crystal; system; functional; remark; E(+2/+1) − EV in bixbyite In2O3 [eV]; E(+1/0) − EV in bixbyite In2O3 [eV]
oxygen vacancy after S addition in the near-interface region of Al2O3 (amorphous) on In2O3(001) (bixbyite); 0.1 angstroms inside the Al2O3 (amorphous) from interface 1; DFT-r2SCAN; "one site in one model; a metastable level in HSE06; the same calculation in HSE06 missed its lab check"; 1.37; 0.69